Computed values

| Formula | Functional | Remark | Result |
|---|---|---|---|
| P63/mmc Nb4AlC3(0001) on Pnma Zr3N4(100) | r2SCAN+rVV10 | this method failed a lab check: work of separation | work of separation 3.27 J/m^2 |
| cubic SrCl₂(110)/InSe(0001) [P6₃/mmc] | r2SCAN+rVV10 | - | work of separation 0.252 J/m^2; shortest distance across the interface 3.33 angstrom; potential step due to the interface dipole -0.0756 eV |
| Cmcm TaB(010) on F-43m BeTe(110) | r2SCAN+rVV10 | this method failed a lab check: work of separation | work of separation 2.53 J/m^2 |
| C2/m TiO(001) on P63mc AlN(10-10) | r2SCAN+rVV10 with HSE06 band edges | this method failed a lab check: a barrier's change between two metals on one substrate | φ_Bn 2.10 eV; φ_Bp 3.55 eV |